When Mg₂CoSe₃ (space group Imm2) is calculated with r2SCAN+rVV10, the calculated band gap is 0.8 eV.

We ran r2SCAN+rVV10 on HfRuTaO₇ (space group P2₁/c) and found that its calculated band gap is 0.2 eV.